DFT results

DFT-r2SCAN predicts that Cl in place of Si at the Σ9 (CSL) (221)[1-10] symmetric tilt GB of fluorite CoSi₂ (replacing the most tightly squeezed silicon atom, one solute atom for every 1.27 nm²) (remark: not checked against measurements) has a segregation energy from a substitutional site in bulk CoSi2 (negative if bound) of -0.05 eV. RPBE predicts that Ti on an interfacial Si site (coincidence interface, Si-terminated CoSi₂(111) / Ru(0001)) (area per solute 0.86 nm², surface cell ratio 7:13, relative rotation 5.2°, residual Ru strain 2% / 2%) (remark: not checked against measurements; an idealized interface, with no sites tried inside the Ru) has a segregation energy from a substitutional site in bulk CoSi2 (negative if bound) (most stable site) of -0.49 eV. r2SCAN+rVV10 gives Al_Si at the coincidence-site-lattice interface between Si-terminated CoSi₂(111) and bilayer graphene (one solute atom per 1.10 nm², matched at 3:7 surface cells, rotated by 10.9°, graphene strained by 0.1% and 0.1%) (remark: not checked against measurements; an idealized interface, with no sites tried inside the graphene) a segregation energy from a substitutional site in bulk CoSi2 (negative if bound) (most stable site) of -0.04 eV. DFT-r2SCAN gives substitutional Sb at a Si site of the coincidence interface joining Si-terminated CoSi₂(111) to body-centred cubic Ta(110) (solute on the most open Si site, 1.22 nm² per solute atom, 5:8 surface-cell match, 24.7° rotation, Ta strain 0.5% and -1.5%) (remark: not checked against measurements; an idealized interface, with no sites tried inside the Ta) a segregation energy from a substitutional site in bulk CoSi2 (negative if bound) of 0.12 eV. DFT-r2SCAN gives Ru on the Co site at the CSL interface between Si-terminated CoSi₂(111) and N-terminated TaN(0001) in the WC structure (one solute per 0.86 nm² of interface, lattice-matched at 7:12 surface cells with a 10.9° twist, mismatch strain of -2.2% and -2.2% taken up by TaN) (remark: not checked against measurements; an idealized interface, with no sites tried inside the TaN; a lower structure may exist; the clean interface may be only metastable) a segregation energy from a substitutional site in bulk CoSi2 (negative if bound) (most stable site) of -1.15 eV. DFT-PBEsol predicts that Cu substituting for Co at the coincidence interface of Si-terminated CoSi2(111) with N-terminated wurtzite AlN(000-1) (one solute per 1.10 nm² of interface, lattice-matched at 9:13 surface cells with a 13.9° twist, mismatch strain of 0.7% and 0.7% taken up by AlN) (remark: not checked against measurements; an idealized interface, with no sites tried inside the AlN) has a segregation energy from a substitutional site in bulk CoSi2 (negative if bound) (most stable site) of -0.35 eV. DFT-r2SCAN predicts that the Mn_Si substitutional defect at the coincidence interface formed by the Si-terminated (111) surfaces of CoSi₂ and zinc-blende SiC (one solute per 1.10 nm² of interface, lattice-matched at 9:13 surface cells with a 13.9° twist, mismatch strain of 1.5% and 1.5% taken up by SiC) (remark: not checked against measurements; an idealized interface, with no sites tried inside the SiC) has a segregation energy from a substitutional site in bulk CoSi2 (negative if bound) (most stable site) of -0.52 eV.